{"formula": "Sr2Ga2O5", "sg": "Pbca, No. 61", "xc": "r2SCAN", "electronic contribution to the dielectric constant": 3.35, "ionic dielectric constant ε_ion": 7.82, "refr. index": 1.83, "birefringence magnitude": 0.011, "optical reflectivity at photon energies below Eg": 0.086, "αe [Å³ per formula unit]": 13.5}
{"formula": "Cs2KMnF6", "sg": "I4/mmm", "xc": "HSE06", "electronic contribution to the dielectric constant": 2.25, "refr. index": 1.50, "birefringence magnitude": 0.030, "optical reflectivity at photon energies below Eg": 0.040, "αe [Å³ per formula unit]": 12.9}